## low-density a-InGaZnO4 model with ρ = 5.24 g·cm⁻³, O atom (bonded to 2 In and 2 Ga at 1.86 to 2.42 Å), undefected host, quenched structure no. 2
r2SCAN results
remark: such values missed their lab check; a learned potential made the glass; the sign means little, as η is near 1
C_Q (e²qQ/h) of ¹⁷O: 2.66 MHz
quadrupole asymmetry parameter η: 1